{"compound": "Al2NiGeO6", "space_group": "#146", "method": "r2SCAN+U", "basal-plane hole effective mass [m0]": 5.2, "hole effective mass along c [m0]": 18}
{"compound": "PbCuCmSe3", "space_group": "#63", "method": "r2SCAN+rVV10 shifted to the HSE06 gap", "calculated energy difference ΔE (absorption onset minus band gap) [eV]": 0.15, "direct absorption edge (α = 10 μm⁻¹) [eV]": 2.56, "direct contribution to the absorption coefficient at 589 nm [per μm]": 0.050, "ideal PCE at 0.5 μm absorber thickness (direct transitions only) [%]": 17.1}
{"compound": "OsMg3O6", "space_group": "#148", "method": "r2SCAN meta-GGA", "calculated VBM–CBM gap [eV]": 0.0}
{"compound": "RaLaZnAmO5", "space_group": "Fmmm", "method": "r2SCAN meta-GGA", "μ_Am [μB]": 5.38}
{"compound": "OsBaO5", "space_group": "#44", "method": "r2SCAN meta-GGA", "atomic volume [Å^3/atom]": 18}
{"compound": "InSe2", "space_group": "Cmcm", "method": "r2SCAN meta-GGA", "ratio of absorption cross-section to particle volume for a small sphere suspended in water at wavelengths of 400 to 700 nm [μm²/μm³]": 8.8, "ratio of absorption cross-section to particle volume for a small sphere suspended in water at wavelengths of 700 to 1350 nm [μm²/μm³]": 4.7}
{"compound": "Ba3CaP2Br2", "space_group": "Cm", "method": "r2SCAN+rVV10 shifted to the HSE06 gap", "long-wavelength limit of the optical refractive index n∞": 2.31, "high-frequency dielectric constant ε∞": 5.33, "refractive index n (λ = 589 nm)": 2.72, "double refraction at long wavelengths": 0.028, "589 nm birefringence": 0.156, "direct absorption edge (α = 1 μm⁻¹) [eV]": 2.03}
{"compound": "Cs2SeBr2Cl4", "space_group": "#139", "method": "r2SCAN+rVV10", "principal EFG component Vzz at the Cs site [×10²¹ V/m²]": 1.08, "asymmetry parameter of the electric field gradient at Cs": 0.00, "modulus of the cesium nuclear quadrupole coupling e²Qq/h [MHz]": 0.090, "highest zero-field quadrupole resonance frequency of the Cs nuclei [MHz]": 0.019, "principal EFG component Vzz at the Se site [×10²¹ V/m²]": -8.65, "asymmetry parameter of the electric field gradient at Se": 0.00}
{"compound": "NiCoZr6", "space_group": "#139", "method": "r2SCAN meta-GGA", "bare Drude plasma energy [eV]": 3.56, "lowest principal unscreened plasma frequency [eV]": 2.95, "lowest plasmon energy ħω_pl [eV]": 16.82, "quasi-static Q_LSPR (−ε1/ε2) at 633 nm": 0.34, "solar absorptance at zero transmittance [%]": 36, "visible light transmittance of a 10 nm film [%]": 22}
{"compound": "AuP", "space_group": "#74", "method": "r2SCAN meta-GGA", "heat of formation [eV/atom]": -0.2}
{"compound": "Al8Rh2Co", "space_group": "#71", "method": "r2SCAN meta-GGA", "heat of formation [eV/atom]": -0.5}
{"compound": "Ag2TeS", "space_group": "#1", "method": "r2SCAN+rVV10", "effective mass mn* for electrons 5° away from [1−11] [m0]": 0.26, "effective mass mn* for electrons 15° away from [11−1] [m0]": 0.35, "effective mass mn* for electrons 18° away from [1−1−1] [m0]": 0.87}
{"compound": "Al2ZnY2", "space_group": "#71", "method": "r2SCAN meta-GGA", "N_4d(EF) of Y in states/(eV·Y atom)": 1.02, "N_3d(EF) of Zn in states/(eV·Zn atom)": 0.016, "N_3p(EF) of Al in states/(eV·Al atom)": 0.36}
{"compound": "BaGeSe3", "space_group": "#14", "method": "r2SCAN+rVV10", "energy spacing of the two uppermost valence bands [eV]": 0.00}
{"compound": "α-quartz germanium dioxide", "space_group": "#152", "method": "HSE06 hybrid DFT", "calculated VBM–CBM gap [eV]": 5.5, "measured": "band gap = 6.6 eV (hexagonal, quartz type)"}
{"compound": "LaMg5", "space_group": "P6/mmm", "method": "r2SCAN meta-GGA", "N_5d(EF) of La in states/(eV·La atom)": 1.31, "N_4f(EF) of La in states/(eV·La atom)": 0.10}